Calculated properties

Compound & System & Functional & Remark & Harmonic O-H stretch wavenumber [cm-1] & O-H bond length [Å] & Bader charge of H [e] \\
\hline
hydrogen interstitial defect in a-Ga-Zn-O, Ga/Zn = 2/1 & in charge state -1, bonded as H–O(Ga)(Zn)2 with O–Ga 1.89 Å and O–Zn 2.09, 2.45 Å, next O 1.65 Å from H & r2SCAN & a learned potential made the glass; this method's wavenumbers just missed their lab check & 3177 & 0.990 & 0.59 \\
hydrogen interstitial defect in a-In-Zn-O, In/Zn = 1/5 & charge +1 (hydroxyl), O–Zn bond lengths 2.04 and 2.06 Å, O–In 2.47 Å, H to next O 1.72 Å & r2SCAN & a learned potential made the glass; this method's wavenumbers just missed their lab check & 3219 & 0.989 & 0.59 \\
amorphous indium gallium zinc oxide (In:Ga:Zn = 1:2:1 in atomic ratio) with interstitial hydrogen & OH species in charge state -1, O–Ga bond length 1.87 Å, O–In bond length 2.25 Å, nonbonded H···O 1.7 Å to the next O & r2SCAN & a learned potential made the glass; this method's wavenumbers just missed their lab check & 3039 & 1.000 & 0.61 \\
hydrogen interstitial defect in a-In-Sn-O, In/Sn = 9/1 & OH species in charge state +1, O–Sn bond length 2.05 Å, O–In bond length 2.17 Å, nonbonded H···O 1.63 Å to the next O & r2SCAN & a learned potential made the glass; this method's wavenumbers just missed their lab check & 2988 & 0.997 & 0.63 \\
hydrogen interstitial defect in a-In-Ga-O, In/Ga = 1/2 & OH species in charge state +1, O–Ga bond length 1.87 Å, O–In bond length 2.17 Å, nonbonded H···O 1.58 Å to the next O & r2SCAN & a learned potential made the glass; this method's wavenumbers just missed their lab check & 2762 & 1.016 & 0.63 \\
interstitial H in amorphous In-Ga-Zn oxide (In:Ga:Zn = 3:1:1) & charge -1, as a hydroxyl whose O is bonded to In at 2.12 Å, In at 2.28 Å, with the next O 1.72 Å from H & r2SCAN & a learned potential made the glass; this method's wavenumbers just missed their lab check & 3318 & 0.984 & 0.60 \\
interstitial H in amorphous In-Zn oxide (In:Zn = 5:1) & charge -1, as a hydroxyl whose O is bonded to In at 2.17 Å, In at 2.25 Å, In at 2.28 Å, with the next O 1.75 Å from H & r2SCAN & a learned potential made the glass; this method's wavenumbers just missed their lab check & 3123 & 0.995 & 0.61 \\
amorphous indium gallium zinc oxide (In:Ga:Zn = 1:4:1 in atomic ratio) with interstitial hydrogen & charge state -1, hydroxyl group, bonds O–Zn 1.96 Å, O–Ga 2.12 Å, O–In 2.52 Å, nearest H···O contact 2.34 Å & r2SCAN & a learned potential made the glass; this method's wavenumbers just missed their lab check & 3772 & 0.961 & 0.53 \\
interstitial H in amorphous Ga-Zn oxide (Ga:Zn = 1:5) & charge +1, as a hydroxyl whose O is bonded to Zn at 2.01 Å, Zn at 2.05 Å, Zn at 2.09 Å, with the next O 1.49 Å from H & r2SCAN & a learned potential made the glass; this method's wavenumbers just missed their lab check & 2342 & 1.038 & 0.63 \\
hydrogen interstitial defect in a-In-Zn-O, In/Zn = 2/1 & in charge state -1, bonded as H–O(Zn)(In)2 with O–Zn 1.96 Å and O–In 2.30, 2.49 Å, next O 1.73 Å from H & r2SCAN & a learned potential made the glass; this method's wavenumbers just missed their lab check & 3301 & 0.984 & 0.57 \\
H interstitial in low-density amorphous InGaZnO$_{4}$ (5.24 g/cm³) & in charge state +1, bonded as H–O(Zn)(In)2 with O–Zn 1.97 Å and O–In 2.12, 2.49 Å, next O 2.35 Å from H & r2SCAN & a learned potential made the glass; this method's wavenumbers just missed their lab check & 3588 & 0.975 & 0.60 \\
interstitial H in amorphous In-Ga-Zn oxide (In:Ga:Zn = 2:2:1) & charge +1, as a hydroxyl whose O is bonded to Ga at 1.89 Å, Zn at 2.15 Å, with the next O 2.38 Å from H & r2SCAN & a learned potential made the glass; this method's wavenumbers just missed their lab check & 3728 & 0.967 & 0.58 \\
interstitial H in amorphous In-Ga-Zn oxide (In:Ga:Zn = 1:1:4) & charge +1, as a hydroxyl whose O is bonded to Zn at 1.97 Å, Zn at 2.08 Å, Zn at 2.21 Å, with the next O 2.02 Å from H & r2SCAN & a learned potential made the glass; this method's wavenumbers just missed their lab check & 3526 & 0.976 & 0.60 \\
hydrogen interstitial defect in a-In-Zn-O, In/Zn = 1/1 & charge +1 (hydroxyl), O–In bond lengths 2.12 and 2.16 Å, O–Zn 2.46 Å, H to next O 1.45 Å & r2SCAN & a learned potential made the glass; this method's wavenumbers just missed their lab check & 2302 & 1.040 & 0.62 \\
interstitial H in amorphous In-Zn oxide (In:Zn = 1:3) & charge +1, as a hydroxyl whose O is bonded to Zn at 1.94 Å, Zn at 1.98 Å, Zn at 2.04 Å, with the next O 1.52 Å from H & r2SCAN & a learned potential made the glass; this method's wavenumbers just missed their lab check & 2557 & 1.026 & 0.63 \\
hydrogen interstitial defect in a-In-Ga-O, In/Ga = 1/1 & in charge state +1, bonded as H–O(Ga)(In)2 with O–Ga 1.90 Å and O–In 2.28, 2.56 Å, next O 1.96 Å from H & r2SCAN & a learned potential made the glass; this method's wavenumbers just missed their lab check & 3496 & 0.979 & 0.61 \\